Calculated properties

r2SCAN+rVV10 predicts that AuNiBa3 in #12 has a density of electronic states at ε_F of 0.79 per eV per atom.